Calculated properties

Crystal  Space group  Case  Functional  Remark  Result
the reaction Ta(N(CH3)2)5(g) + 3 Al(C2H5)3(g) → Al3Ta(s) + 5 CH3NCH2(g) + 9/2 C2H4(g) + 9/2 C2H6(g) + 5/2 H2(g)  -  -  ωB97M(2) with measured sublimation enthalpies and rev-vdW-DF2's formation energy of the solid  the same calculation in ωB97M-V missed its lab check  reaction enthalpy at 298 K 6.22 eV
a-InGaZnO (In:Ga:Zn = 1:2:1)  -  In atom (neighbours O at 2.07, 2.22, 2.25, 2.26 and 2.31 Å; H at 1.88 Å; nearest metal Ga at 2.97 Å; 1.88 Å from the defect) at an O vacancy holding one H (charge -1; as H on metal; the missing O was bonded to 2 In and 1 Ga; nearest metals Ga at 1.6 Å, In at 1.9 Å, In at 2.3 Å, In at 3.2 Å and Zn at 3.3 Å)  DFT-r2SCAN  not checked against measurements; a learned potential made the glass; metals trap two of the electrons, and in HSE06 such forms are almost never as stable as charge +1; without the cell's charged background, about 0.2 eV higher per unit of positive charge; with the core hole its sign may differ  initial-state In 1s binding-energy shift (relative to its element's mean in the defect-free film) 0.27 eV; initial-state In 1s binding-energy shift (relative to the same atom without the defect) -0.08 eV
InGaZnO<sub>4</sub> (indium gallium zinc oxide)  P2/m  O<sub>i</sub>, Ga and Zn ordered in rows, charge +1, spin 1/2, about Cs symmetry, nucleus: O with 1 Zn at 2.00 Å and 3 In at 2.15 to 2.18 Å, 3.8 Å from the atom with the most spin, mean of 2 alike  DD-PBE0 on HSE06 geometries  the state is in doubt  isotropic ¹⁷O hyperfine coupling a -4.99 MHz; axial ¹⁷O hyperfine coupling b (A∥ = a + 2b) -4.59 MHz; quadrupole coupling eQVzz/h of ¹⁷O 0.92 MHz; net spin on the atom (in its Voronoi cell) 0.025 electrons
dimer-reconstructed Si(100)-(2×1) surface with each dimer atom capped by one Cl  -  etch step (*Si)2(*SiCl)Si• + Br2(g) → (*Si)2(*SiCl)SiBr + Br(g) (the dangling bond taking Br from Br2), lateral cell area of 1.18 nm²  HSE06-D3(BJ)//r²SCAN+rVV10 with a ωB97M-V cluster correction  not checked against measurements; without the halogen atom's spin-orbit coupling  reaction energy (from the separated reactants to the separated products) -1.64 eV; reaction energy (from the separated reactants to the adsorbed products, before desorption) -1.81 eV
SiO2 on Si(001) (model 3)  -  Si atom (bonded to 3 Si at 2.37 to 2.42 Å; 1.9 Å from the defect's centre; 3.9 Å into the Si from the interface) at a Si vacancy (charge +1; spin moment 1 μB; 4.8 Å into the Si from the interface) in a stack  r²SCAN ΔSCF on HSE06 geometries  atoms' shifts narrowly missed their lab check; one small model of the interface; the mean of any spin-split line; the frozen core made Si's shifts 12% too large in test molecules  core-level Si 2p binding-energy shift (relative to the mean line inside the Si without the defect) 0.53 eV
zinc-blende boron monophosphide  F-43m  N<sub>i</sub>, +1 charge state, 1 × 10²⁰ defects per cm³, excluding phonon scattering by free carriers  HSE06 (partly with r²SCAN force constants) + T-matrix and Boltzmann transport  the same calculation in r2SCAN missed its lab check on dopants that give free carriers; from a small supercell, whose images affect the defect strongly  mean phonon-defect scattering rate (1.5 THz) 0.14 ns⁻¹; mean phonon-defect scattering rate (2 THz) 0.47 ns⁻¹; mean phonon-defect scattering rate (3 THz) 3.2 ns⁻¹; mean phonon-defect scattering rate (4 THz) 17 ns⁻¹; mean phonon-defect scattering rate (6 THz) 180 ns⁻¹; mean phonon-defect scattering rate (8 THz) 110 ns⁻¹
amorphous HfO2 with 6.7 OH per nm²  -  bis(cyclopentadienyl)dimethylhafnium adsorbed on a full inhibitor layer of (dimethylamino)trimethylsilane (bound by SiMe3(NMe2) + H* → SiC3H9* + C2H7N; 2.5 per nm²), less one molecule per cell,, 1.19 nm² cell, gas at 10 Pa  transition-state theory on rev-vdW-DF2//r²SCAN+rVV10  not checked against measurements; one patch of a glass that a learned potential made; with estimated vibrations  log10 of the equilibrium fractional coverage by the intact molecule, ignoring reactions (250 °C) -6.4
dehydrogenation of H<sub>2</sub>O* to OH* by adsorbed N,N'-dimethylacetamidinate to form the adsorbed amidine on Ir(111)  -  HMe-amd: N,N'-dimethylacetamidine, Me-amd: N,N'-dimethylacetamidinate  harmonic transition-state theory on r²SCAN+rVV10//rev-vdW-DF2  the same calculation in rev-vdW-DF2 missed its lab check on barriers  log10 of the forward rate constant in s⁻¹ (200 °C, per site at unit coverages) 6.5; log10 of the forward rate constant in s⁻¹ (300 °C, per site at unit coverages) 7.1; log10 of the forward rate constant in s⁻¹ (400 °C, per site at unit coverages) 7.6